Compound & System & Theory & Remark & Result \\
\hline
α-cristobalite SiO2(101) with a single-silanol density of 4.9 × 10^14 cm⁻² & etch step (*O)3Si(OH) + FNO(g) → (*O)3SiF + OH(NO)(g) (FNO replacing OH), A = 1.63 nm² per surface cell & ωB97M-V//r²SCAN+rVV10 & not checked against measurements & initial-state adsorption energy E_ads (negative values indicate binding) -0.43 eV; energy of the separated products relative to the separated reactants -0.45 eV; most favorable ΔEr among the sites examined, with reactants and products both at infinite separation -0.55 eV; ΔE from separated reactants to adsorbed products, prior to desorption -0.84 eV; desorption energy of the volatile product 0.39 eV \\
Si(111):H (one H per top-layer Si) & reaction Si-H* + AlCl3 → Si-AlCl2* + HCl (ligand exchange on a hydrogen-ended surface), lateral cell size 1.15 nm² & HSE06-D3(BJ)//r²SCAN+rVV10 & not checked against measurements & initial-state adsorption energy ΔE_ads (negative if energetically favourable) -0.81 eV; E_rxn (non-interacting reactants to non-interacting products) 0.70 eV; reaction energy ΔEr before product desorption, referenced to the separated reactants 0.20 eV; E_des of the gas-phase product 0.50 eV \\